Calculated properties

hexagonal GaN, P(N)-F(N) associate, charge +2, Cs symmetry, local vibrational mode: the 4th highest of 4, in a phonon gap; r²SCAN; mode kinetic energy fraction on the defect P 0.74; higher of the kinetic energy distribution (KED) fractions for the 2 gallium atoms 2.23 Å from the defect's phosphorus 0.12; kinetic energy fraction of the mode localized on the smaller contributor of the 2 Ga neighbors at 2.23 Å from the defect P 0.11; vibration angle of the defect's P atom with respect to the c-axis 89 deg
C (Fd-3m), N on C's site next to Sn on C's site, charge -1, Cs symmetry, local vibrational mode: the only one, an asymmetric C-N-C stretch; r²SCAN; mode kinetic energy fraction on the defect N 0.56; kinetic energy fraction of the mode localized on a C neighbor at 1.34 Å from the defect N 0.24; kinetic energy fraction of the mode localized on a C neighbor at 1.35 Å from the defect N 0.18; angular deviation from ⟨110⟩ of the motion of the nitrogen atom in the defect 3 deg
wurtzite AlN, Nᵢ-Zr(Al) associate, charge +1, C1 but nearly Cs symmetry, local vibrational mode: the only one, mainly a stretch of N-N; r²SCAN (remark: the structure changed as it relaxed); fraction of the mode's kinetic energy on one N atom 1.35 Å from the defect N atom 0.52; mode kinetic energy fraction on the defect N 0.47; vibration angle of the defect's N atom with respect to the c-axis 83 deg
zinc blende InP (F4̄3m, cubic), Hᵢ-B(In) associate, charge +1, C3v symmetry, local vibrational mode: the 10th highest of 10, 2-fold degenerate, in a phonon gap; r²SCAN; fraction of the mode's kinetic energy on a P atom 1.97 Å from the defect's B atom (largest fraction among 3 such atoms) 0.22; 2nd largest fractional contribution to the mode kinetic energy among the 3 P neighbours 1.97 Å away from the B of the defect 0.22; 3rd largest fractional contribution to the mode kinetic energy among the 3 P neighbors 1.97 Å away from the B of the defect 0.22; mode kinetic energy fraction on the defect B 0.11
2H-WSe₂ (P6₃/mmc, hexagonal), Hᵢ-Nb(W) associate, 2H polytype, at the measured lattice, charge 0, C2v symmetry, local vibrational mode: the highest of 4; r²SCAN; mode kinetic energy fraction on the defect H 1; vibration angle of the defect's H atom with respect to the c-axis 90 deg
cubic Sc2O3 (Ia-3), vacancy of O next to interstitial H, charge +1, C1 symmetry, local vibrational mode: the 2nd highest of 3; r²SCAN (remark: the H fills the vacancy); mode kinetic energy fraction on the defect H 0.95; angular deviation from ⟨111⟩ of the motion of the hydrogen atom in the defect 12 deg
hexagonal La₂O₃, Oᵢ-Ge(La) associate, charge -1, C1 but nearly Cs symmetry, local vibrational mode: the 2nd highest of 5, mostly of atoms other than the defect's O; r²SCAN (remark: the structure may be metastable in r2SCAN; the structure changed as it relaxed); fraction of the mode's kinetic energy on one O atom 2.81 Å from the defect O atom 0.51; fraction of the mode's kinetic energy on one O atom 2.82 Å from the defect O atom 0.24; fraction of the mode's kinetic energy on one O atom 2.88 Å from the defect O atom 0.11; kinetic energy fraction of the mode localized on a Ge neighbor at 1.74 Å from the defect O 0.07; fraction of the mode's kinetic energy on one O atom 2.48 Å from the defect O atom 0.02
wurtzite ZnO (P6₃mc, hexagonal), V(Zn)-Al(Zn) associate, charge -1, C1 symmetry, local vibrational mode: the 5th highest of 7 found about its light atoms, in a phonon gap; r²SCAN (remark: the defect has a further local mode, which wasn't calculated); squared amplitude of the normalised mass-weighted eigenvector on one O atom at a distance of 1.73 Å from the defect Al 0.22; squared amplitude of the normalised mass-weighted eigenvector on one O atom at a distance of 1.80 Å from the defect Al 0.16; mode kinetic energy fraction on the defect Al 0.14; squared amplitude of the normalised mass-weighted eigenvector on one O atom at a distance of 1.79 Å from the defect Al 0.10; normalised kinetic energy distribution (KED) weight of the Zn atom contributing more to the mode out of 2 nearby 0.09; mode kinetic energy fraction on the smaller contributor of 2 nearby Zn atoms 0.07
MgO (Fm-3m), B on Mg's site next to B on Mg's site, charge +2, Ci symmetry, local vibrational mode: the 5th highest of 8, mostly of atoms other than the defect's B and B; r²SCAN; proportion of the vibrational mode's kinetic energy carried by an O neighbour 1.42 Å away from the B of the defect (greater share of 2 such neighbours) 0.16; proportion of the vibrational mode's kinetic energy carried by an O neighbour 1.41 Å away from the B of the defect (greater share of 2 such neighbours) 0.16; mode kinetic energy fraction on O at 1.42 Å from the defect B atom (lower value of 2 such neighbors) 0.16; mode kinetic energy fraction on O at 1.41 Å from the defect B atom (lower value of 2 such neighbors) 0.15; proportion of the vibrational mode's kinetic energy carried by an O neighbour 1.38 Å away from the B of the defect (greater share of 2 such neighbours) 0.15; mode kinetic energy fraction on O at 1.38 Å from the defect B atom (lower value of 2 such neighbors) 0.15
4H-SiC (P63mc), Mg on Si's site next to interstitial C, 4H polytype, charge +1, Cs symmetry, local vibrational mode: the 4th highest of 8, in a phonon gap; r²SCAN; kinetic energy fraction of the mode localized on a C neighbor at 1.89 Å from the defect Mg 0.46; kinetic energy fraction of the mode localized on a Si neighbor at 2.32 Å from the defect Mg 0.09; mode kinetic energy fraction on the defect Mg 0.09; mode kinetic energy fraction on the defect C 0.05
2H-WS2 (P63/mmc), C on S's site next to C on S's site, 2H polytype, at the measured lattice, charge -2, D3h symmetry, local vibrational mode: the 4th highest of 5, shared by the defect's C and C; r²SCAN; proportion of the vibrational mode's kinetic energy carried by the other atom of the defect's C pair 0.40; proportion of the vibrational mode's kinetic energy carried by one atom of the defect's carbon pair 0.40; fraction of the mode's kinetic energy on a W atom 2.03 Å from the defect's C atom (largest fraction among 3 such atoms) 0.03; 2nd largest fractional contribution to the mode kinetic energy among the 3 W neighbours 2.03 Å away from the C of the defect 0.03; 3rd largest fractional contribution to the mode kinetic energy among the 3 W neighbors 2.03 Å away from the C of the defect 0.03; tilt of the oscillation direction away from the c-axis for the other C atom of the defect complex 0 deg
zinc blende Si₀.₅Ge₀.₅, Oᵢ-B(Ge) associate, an ordered alloy, charge -1, Cs symmetry, local vibrational mode: the 4th highest of 11; r²SCAN; mode kinetic energy fraction on the defect B 0.80; kinetic energy fraction of the mode localized on a Si neighbor at 2.11 Å from the defect B 0.10; higher of the kinetic energy distribution (KED) fractions for the 2 silicon atoms 2.10 Å from the defect's boron 0.05; kinetic energy fraction of the mode localized on the smaller contributor of the 2 Si neighbors at 2.10 Å from the defect B 0.04; angular deviation from ⟨111⟩ of the motion of the boron atom in the defect 26 deg
monoclinic ZrO2 (P21/c), Be on Zr's site, charge -2, C1 symmetry, local vibrational mode: the 2nd highest of 2; r²SCAN (remark: may lie within the host's longitudinal optical band); mode kinetic energy fraction on the defect Be 0.44; squared amplitude of the normalised mass-weighted eigenvector on one O atom at a distance of 1.55 Å from the defect Be 0.35; squared amplitude of the normalised mass-weighted eigenvector on one O atom at a distance of 1.53 Å from the defect Be 0.09; squared amplitude of the normalised mass-weighted eigenvector on one O atom at a distance of 1.58 Å from the defect Be 0.02
monoclinic HfO2 (P21/c), Ba on Hf's site next to S on O's site, charge +4, at a 3-fold site of O, C1 symmetry, local vibrational mode: the highest of 3, mainly a stretch of O-S; r²SCAN; squared amplitude of the normalised mass-weighted eigenvector on one O atom at a distance of 1.54 Å from the defect S 0.59; mode kinetic energy fraction on the defect S 0.34
molybdenite (MoS₂) (P6₃/mmc, hexagonal), C(S)-C(S) associate, 2H polytype, at the measured lattice, charge -2, D3h symmetry, local vibrational mode: the 4th highest of 4, mostly of atoms other than the defect's C and C, in a phonon gap; r²SCAN; higher of the kinetic energy distribution (KED) fractions for the 2 molybdenum atoms 2.03 Å from the defect's carbon 0.23; kinetic energy fraction of the mode localized on the smaller contributor of the 2 Mo neighbors at 2.03 Å from the defect C 0.22; kinetic energy fraction of the mode localized on a Mo neighbor at 2.02 Å from the defect C 0.21; proportion of the vibrational mode's kinetic energy carried by one atom of the defect's carbon pair 0.02; proportion of the vibrational mode's kinetic energy carried by the other atom of the defect's C pair 0.02
cubic BAs (F4̄3m, cubic), V(B)-C(As) associate, charge 0, C3v symmetry, local vibrational mode: the 5th highest of 5, 2-fold degenerate, in a phonon gap; r²SCAN (remark: another spin is lower in r2SCAN); mode kinetic energy fraction on the defect C 0.32; fraction of the mode's kinetic energy on a B atom 1.62 Å from the defect's C atom (largest fraction among 3 such atoms) 0.17; 2nd largest fractional contribution to the mode kinetic energy among the 3 B neighbours 1.62 Å away from the C of the defect 0.17; 3rd largest fractional contribution to the mode kinetic energy among the 3 B neighbors 1.62 Å away from the C of the defect 0.17